First-principles data

* A15 V3Au: DFT (PBE) volumetric mass density 10.05 g/cm^3, ΔE vs. competing phases -5 meV/atom, energy of cohesion 4.86 eV atom⁻¹, density of states at the Fermi energy 1.66 per eV per atom
* Cs6PtI2 (Fm-3m): DFT (PBE) volumetric mass density 3.48 g/cm^3, ΔE vs. competing phases 105 meV/atom, energy of cohesion 1.99 eV atom⁻¹, density of states at the Fermi energy 0.16 per eV per atom
* chalcopyrite magnesium silicon arsenide (I-42d): DFT (r2SCAN) volumetric mass density 3.59 g/cm^3, ΔE vs. competing phases -21 meV/atom, energy of cohesion 3.45 eV atom⁻¹
* VReB2 (P21/c): DFT (PBE) volumetric mass density 11.22 g/cm^3, ΔE vs. competing phases 35 meV/atom, energy of cohesion 7.01 eV atom⁻¹, density of states at the Fermi energy 0.38 per eV per atom
* Ca6La2O9 (P-31m): DFT (r2SCAN) volumetric mass density 4.16 g/cm^3, ΔE vs. competing phases 95 meV/atom, energy of cohesion 5.96 eV atom⁻¹
* Sr3Zn2Ga4 (P-3m1): DFT (r2SCAN) volumetric mass density 4.84 g/cm^3, ΔE vs. competing phases 17 meV/atom, energy of cohesion 2.65 eV atom⁻¹, density of states at the Fermi energy 0.62 per eV per atom
* KCuMnO3 (C2/c): DFT (r2SCAN) volumetric mass density 4.19 g/cm^3, ΔE vs. competing phases 142 meV/atom, energy of cohesion 4.25 eV atom⁻¹
* FeHfTe (P-3m1), no spin: r2SCAN+rVV10 volumetric mass density 9.34 g/cm^3, energy of cohesion 4.96 eV atom⁻¹, density of states at the Fermi energy 0.737 per eV per atom
* Zr3Pd (Pm-3n): DFT (PBE) volumetric mass density 7.65 g/cm^3, ΔE vs. competing phases 57 meV/atom, energy of cohesion 5.89 eV atom⁻¹, density of states at the Fermi energy 1.40 per eV per atom
* BaCu2O2 (I41/amd): DFT (PBEsol) volumetric mass density 6.14 g/cm^3
* Na3WN3 (Pc): DFT (r2SCAN) volumetric mass density 4.51 g/cm^3, ΔE vs. competing phases 18 meV/atom, energy of cohesion 4.24 eV atom⁻¹
* LiNi2Sn (Fm-3m): DFT (PBE) volumetric mass density 7.44 g/cm^3, ΔE vs. competing phases -4 meV/atom, energy of cohesion 3.84 eV atom⁻¹, density of states at the Fermi energy 0.61 per eV per atom
* Sm2Zn6As7 (R-3m): DFT (r2SCAN) volumetric mass density 6.03 g/cm^3, ΔE vs. competing phases 12 meV/atom, density of states at the Fermi energy 0.14 per eV per atom
* TlTaSBr4 (C2): vdW-DF-cx volumetric mass density 6.00 g/cm^3, ΔE vs. competing phases 43 meV/atom
* SrBe2As2 (P-3m1): DFT (r2SCAN) volumetric mass density 4.43 g/cm^3, ΔE vs. competing phases -79 meV/atom
* MnPt2Cu (P4/mmm): DFT (r2SCAN) volumetric mass density 14.97 g/cm^3, ΔE vs. competing phases -10 meV/atom, energy of cohesion 5.11 eV atom⁻¹, density of states at the Fermi energy 0.36 per eV per atom